Computed values

Task: estimate the r2SCAN+rVV10 result for HgZn₃₈PtTe₄₀ (No. 6) (remark: the magnetic order is undecided).
Answer: maximum local moment m_max 0.50 μ_B, volume magnetization μ0M 0.00 T, absolute DOS spin polarization at EF 0.00 % and E(lowest non-FM order) − E(FM) -3.2 meV per magnetic atom

Task: estimate the r2SCAN+U result for NaTl₂CrF₆ (No. 225) (remark: the magnetic order is undecided).
Answer: maximum local moment m_max 2.41 μ_B, volume magnetization μ0M 0.23 T and E(lowest non-FM order) − E(FM) 0.0 meV per magnetic atom

Task: estimate the r2SCAN+U result for Sr₇CrTa₄V₄O₂₄ (No. 1).
Answer: maximum local moment m_max 3.14 μ_B, volume magnetization μ0M 0.00 T and E(lowest non-FM order) − E(FM) -6.6 meV per magnetic atom

Task: estimate the r2SCANh result for In₁₄CrGe₆S₂₈ (No. 2) (remark: the magnetic order is undecided).
Answer: maximum local moment m_max 3.51 μ_B and volume magnetization μ0M 0.04 T

Task: estimate the r2SCAN+U+rVV10 result for Sr₃CuO₂(O₂)₂ (No. 14).
Answer: maximum local moment m_max 0.58 μ_B, volume magnetization μ0M 0.00 T and E(lowest non-FM order) − E(FM) -153 meV per magnetic atom

Q: What does DFT-r2SCAN give for CsNi₃₀Be₁₆As₂ (No. 123) (remark: the magnetic order is undecided)?
A: The maximum local moment m_max is 0.86 μ_B, the volume magnetization μ0M is 0.05 T, the absolute DOS spin polarization at EF is 18 % and the E(lowest non-FM order) − E(FM) is -1 meV per magnetic atom.

Q: What does DFT-r2SCAN give for Hf₃Co₃₄Ga₃₃ (No. 83) (remark: the magnetic order is undecided)?
A: The maximum local moment m_max is 0.94 μ_B, the volume magnetization μ0M is 0.00 T, the absolute DOS spin polarization at EF is 0.00 % and the E(lowest non-FM order) − E(FM) is -23 meV per magnetic atom.

Q: What does DFT-r2SCAN give for Ti₃CuBi (No. 129)?
A: The maximum local moment m_max is 0.95 μ_B, the volume magnetization μ0M is 0.00 T and the absolute DOS spin polarization at EF is 0.00 %.

Task: estimate the r2SCAN+rVV10 result for Ruddlesden-Popper K₃Mn₂F₇.
Answer: maximum local moment m_max 4.18 μ_B, volume magnetization μ0M 0.00 T and E(lowest non-FM order) − E(FM) -47.9 meV per magnetic atom

Q: What does r2SCAN+U give for CrNbMo₂O₁₀ (No. 11)?
A: The maximum local moment m_max is 2.36 μ_B, the volume magnetization μ0M is 0.00 T and the E(lowest non-FM order) − E(FM) is -2 meV per magnetic atom.

Task: estimate the DFT-r2SCAN result for YCoNi₄ (No. 65).
Answer: maximum local moment m_max 1.92 μ_B, volume magnetization μ0M 0.48 T, absolute DOS spin polarization at EF 58 % and E(lowest non-FM order) − E(FM) 36 meV per magnetic atom

Q: What does DFT-r2SCAN give for Mn₂BiTe (No. 187)?
A: The maximum local moment m_max is 4.27 μ_B, the volume magnetization μ0M is 0.00 T, the absolute DOS spin polarization at EF is 0.00 % and the E(lowest non-FM order) − E(FM) is -14 meV per magnetic atom.

Q: What does DFT-r2SCAN give for RbK3Sc36Zr16O8 (P-6m2) (remark: the magnetic order is undecided)?
A: The maximum local moment m_max is 0.50 μ_B, the volume magnetization μ0M is 0.10 T, the absolute DOS spin polarization at EF is 16 % and the E(lowest non-FM order) − E(FM) is 0.0 meV per magnetic atom.

Task: estimate the DFT-r2SCAN result for Mn₂Fe₂BSb₂ (No. 87).
Answer: maximum local moment m_max 3.05 μ_B, volume magnetization μ0M 1.21 T, absolute DOS spin polarization at EF 22 % and E(lowest non-FM order) − E(FM) 27.6 meV per magnetic atom

Task: estimate the DFT-r2SCAN result for Co₇IrPt₂₄ (No. 221).
Answer: maximum local moment m_max 2.31 μ_B, volume magnetization μ0M 0.54 T, absolute DOS spin polarization at EF 7 % and E(lowest non-FM order) − E(FM) 11 meV per magnetic atom

Task: estimate the DFT-r2SCAN result for Sr₂LaV₂O₇ (No. 100).
Answer: maximum local moment m_max 1.18 μ_B, volume magnetization μ0M 0.01 T and absolute DOS spin polarization at EF 21 %

Q: What does DFT-r2SCAN give for Nb₂S₃ (No. 182)?
A: The maximum local moment m_max is 1.11 μ_B, the volume magnetization μ0M is 0.00 T and the E(lowest non-FM order) − E(FM) is -19 meV per magnetic atom.

Task: estimate the r2SCAN+U result for Mn₁₁As₂O₁₆ (No. 12).
Answer: maximum local moment m_max 4.25 μ_B, volume magnetization μ0M 0.17 T and E(lowest non-FM order) − E(FM) -56 meV per magnetic atom

Q: What does DFT-r2SCAN give for Tl₈Ru₈O₂₇ (No. 115)?
A: The maximum local moment m_max is 1.11 μ_B, the volume magnetization μ0M is 0.00 T and the E(lowest non-FM order) − E(FM) is -40 meV per magnetic atom.

Task: estimate the DFT-r2SCAN result for YbIr₃B (No. 221) (remark: the magnetic order is undecided).
Answer: maximum local moment m_max 0.65 μ_B, volume magnetization μ0M 0.10 T and absolute DOS spin polarization at EF 68 %

Q: What does DFT-HSE06 give for Ni₆V₂O₉ (No. 12)?
A: The maximum local moment m_max is 1.69 μ_B, the volume magnetization μ0M is 0.00 T and the E(lowest non-FM order) − E(FM) is -62 meV per magnetic atom.

Measurements on FeV2O4 (Fd-3m) find a saturation moment per atom of 0.151 μB (spinel, 4 K).
Q: What does r2SCAN+U give for FeV2O4 (Fd-3m)?
A: The maximum local moment m_max is 3.32 μ_B and the volume magnetization μ0M is 0.00 T.

Q: What does DFT-r2SCAN give for V₄Mn₃Co (No. 166)?
A: The maximum local moment m_max is 1.77 μ_B, the volume magnetization μ0M is 0.25 T and the absolute DOS spin polarization at EF is 60 %.

Task: estimate the r2SCAN+rVV10 result for Nb3WS8 (Pm) (remark: the magnetic order is undecided).
Answer: maximum local moment m_max 0.41 μ_B, volume magnetization μ0M 0.03 T, absolute DOS spin polarization at EF 27 % and E(lowest non-FM order) − E(FM) 0.0 meV per magnetic atom